DFT results

| crystal | case | theory | remark | result |
|---|---|---|---|---|
| hydroxylated α-cristobalite SiO2(101) with 4.9 single silanols per nm² | reaction O-Ni(acac)* + H2 → O-NiH* + Hacac (co-reactant's ligand exchange; following O-H* + Ni(acac)2 → O-Ni(acac)* + Hacac; the grafted Ni is bonded to one O and one OH of the surface), 1.63 nm² supercell | HSE06-D3(BJ)//r2SCAN+rVV10 | not checked against measurements | energy of adsorption before reaction, with negative values for bound states -0.09 eV; energy of reaction between isolated reactants and isolated products 1.98 eV; reaction energy from separated reactants to separated products, best site found 1.85 eV; reaction energy from separated reactants to adsorbed products, before desorption 1.04 eV; desorption energy of the gaseous product 0.93 eV |
| amorphous Ga-Zn-O with Ga:Zn = 5:1 | O atom (bonded to 2 Ga and 1 Zn; 3.98 Å from the defect) at interstitial H (charge -1; as a hydroxyl; nearest metals Ga at 2.3 Å, Ga at 2.4 Å, Ga at 2.6 Å, Zn at 2.7 Å and Ga at 3.1 Å) | HSE06 on r2SCAN geometries | such values missed their lab check; a learned potential made the glass; metals trap two of the electrons | ¹⁷O C_Q 5.61 MHz |